Relaxed structures from a DFT study of the gas-phase protolysis Ga(CH3)3 + CH3CH(CH3)OH → Ga(CH3CH(CH3)O)(CH3)2 + CH4

They can include metastable forms and fragments. Learned potentials proposed many of the starting structures.

The reactants' complex (6 C, 1 Ga, 17 H and 1 O atoms, singlet), relaxed in ωB97X-D3(BJ):
25
pbc="F F F"
Ga -0.596 -0.736 1.218
C -1.001 -2.431 0.274
H -1.44 -3.162 0.974
H -0.082 -2.884 -0.131
H -1.713 -2.304 -0.557
C -1.908 0.758 1.164
H -2.721 0.557 1.883
H -1.458 1.722 1.457
H -2.382 0.886 0.178
C 0.651 -0.794 2.769
H 1.526 -1.438 2.577
H 1.016 0.206 3.061
H 0.139 -1.21 3.653
C 1.855 1.637 -1.755
H 2.506 0.853 -2.173
H 1.601 2.347 -2.557
H 2.421 2.192 -0.988
C 0.589 1.026 -1.175
H -0.05 1.818 -0.747
C -0.209 0.225 -2.188
H -1.108 -0.206 -1.725
H 0.402 -0.596 -2.594
H -0.524 0.876 -3.017
O 0.939 0.112 -0.104
H 1.549 0.548 0.504
